First-principles data

hexagonal CuSrP in P6̄m2
functional: DFT-PBEsol
lowest zone-centre optic mode frequency (negative when imaginary): 131.8 cm^-1

VRuIrGa in F-43m
functional: MACE-MPA-0 (machine-learned potential)
lowest zone-centre optic mode frequency (negative when imaginary): 164.7 cm^-1

tetragonal Au₂Pd₅Te in I4/mmm
functional: PET-OMAD-S (machine-learned potential)
lowest zone-centre optic mode frequency (negative when imaginary): 73.37 cm^-1

Sc2CoGa in Fm-3m
functional: DFT-PBEsol
remark: not the ground state
lowest zone-centre optic mode frequency (negative when imaginary): 74.12 cm^-1

trigonal Pd₂Co₃Fe in P3m1
functional: DFT-r2SCAN
lowest zone-centre optic mode frequency (negative when imaginary): -41.23 cm^-1

orthorhombic Al₂NiSr in Cmcm
functional: PET-OMat-S (machine-learned potential)
lowest zone-centre optic mode frequency (negative when imaginary): 79.42 cm^-1

monoclinic W₄Ta₂Ti in C2/m
functional: EAM (force field)
lowest zone-centre optic mode frequency (negative when imaginary): 102.6 cm^-1

tetragonal AuPdPt₄ in P4/mmm
functional: PET-MAD-S 1.6 (machine-learned potential)
lowest zone-centre optic mode frequency (negative when imaginary): 38.02 cm^-1

orthorhombic Ni₅Si in Pmmn
functional: DFT-PBEsol
lowest zone-centre optic mode frequency (negative when imaginary): 77.15 cm^-1

rhombohedral GaNiPdBa in R3m
functional: MACE-MPA-0 (machine-learned potential)
lowest zone-centre optic mode frequency (negative when imaginary): 40.43 cm^-1

trigonal SnGeTe₃ in P3̄1m
functional: DFT (LDA)
lowest zone-centre optic mode frequency (negative when imaginary): 21.83 cm^-1

monoclinic Mo₄V in C2/m
functional: DFT-PBEsol
lowest zone-centre optic mode frequency (negative when imaginary): 167.0 cm^-1

Cr3C2 in R-3c
functional: DFT (LDA)
lowest zone-centre optic mode frequency (negative when imaginary): -104.5 cm^-1

monoclinic SnNaF₂Cl in P2₁/m
functional: DFT-PBEsol
lowest zone-centre optic mode frequency (negative when imaginary): 42.92 cm^-1

tetragonal Al₂PtSrSi in I4mm
functional: PET-OMAD-S (machine-learned potential)
lowest zone-centre optic mode frequency (negative when imaginary): 110.9 cm^-1

rhombohedral Al₂IrLa in R3m
functional: MACE-MPA-0 (machine-learned potential)
lowest zone-centre optic mode frequency (negative when imaginary): 78.88 cm^-1

In2TeSe in P-3m1
functional: SevenNet-0+D3(BJ) (machine-learned potential)
lowest zone-centre optic mode frequency (negative when imaginary): 11.77 cm^-1

monoclinic Mo₄W₂Ta in Cm
functional: EAM (force field)
lowest zone-centre optic mode frequency (negative when imaginary): 108.4 cm^-1

rhombohedral HfSeH₂ in R3̄m
functional: MACE-MPA-0+D3(BJ) (machine-learned potential)
lowest zone-centre optic mode frequency (negative when imaginary): 49.46 cm^-1

tetragonal NiCo₂ in I4₁/amd
functional: PET-OMat-S (machine-learned potential)
lowest zone-centre optic mode frequency (negative when imaginary): 115.5 cm^-1

orthorhombic PdRu₅Zr₆ in Immm
functional: DFT-PBEsol
lowest zone-centre optic mode frequency (negative when imaginary): 85.56 cm^-1

rhombohedral NiMgO₃ in R3̄
functional: DFT-PBEsol
lowest zone-centre optic mode frequency (negative when imaginary): 268.5 cm^-1

rhombohedral In₄P₃Sb in R3m
functional: PET-OMat-S (machine-learned potential)
lowest zone-centre optic mode frequency (negative when imaginary): 18.87 cm^-1

HfTiGe4 in C2/m
functional: DFT-PBEsol
lowest zone-centre optic mode frequency (negative when imaginary): 92.59 cm^-1